The (041) surface of YCl3 [Cmcm] was studied in r2SCAN+D4, where its surface formation energy equals 0.15 J/m2.

Within r2SCAN+rVV10, YPt(111) [Pm3̄m] is found to have a surface formation energy of 1.48 J/m2.

Within r2SCAN+rVV10, Sr₂Bi₂S₅(0001) [P3̄m1] is found to have a surface formation energy of 0.13 J/m2.

Mg₃TeO₆(213̄4) [R3̄] was studied in r2SCAN, where its surface formation energy equals 1.51 J/m2.

YScPd₂(110) [Fm3̄m] was studied in PBE, where its surface formation energy equals 1.01 J/m2.

Within r2SCAN, BaRhIn₃(310) [Pm3̄m] is found to have a surface formation energy of 0.80 J/m2.

Sc₃CoC₄(001) [Immm] (no spin) was studied in r2SCAN, where its surface formation energy equals 1.99 J/m2.

PdPtGe(001) [Pnma] was studied in r2SCAN, where its surface formation energy equals 1.25 J/m2.

Within r2SCAN+rVV10, BaPd₂(121) [Imma] is found to have a surface formation energy of 0.81 J/m2.

KCu₂S₂(101) [I4/mmm] was studied in PBE, where its surface formation energy equals 0.35 J/m2.

Within r2SCAN+rVV10, La₃SbAs₂(110) [P4/nmm] is found to have a surface formation energy of 0.70 J/m2.

Within r2SCAN, CsCl-type LiPd(310) [Pm3̄m] is found to have a surface formation energy of 1.21 J/m2.